crystal  space group  system  method  result
WIr2Pt2  #83  1/1 SL  r²SCAN  crystal density 21.33 g/cm^3; mean nearest-neighbour distance 2.709 Å; a 6.188 Å; unit cell dimension c 3.897 Å; mean separation ⟨d⟩ between platinum and its 12 closest neighbors 2.770 Å; mean separation ⟨d⟩ between iridium and its 12 closest neighbors 2.765 Å
VCoSiGe  #11  2/2 SL  HSE  density of states within about 0.4 eV of the Fermi energy 0.404 states/eV per atom
TaNb2Ge2  P4/mbm  -  r²SCAN  density of states within about 0.4 eV of the Fermi energy 0.505 states/eV per atom
La2Pd4Sb2AsP  #11  2/2 SL  PET-OMat-S (machine-learned potential)  V/N 21.2 A^3/atom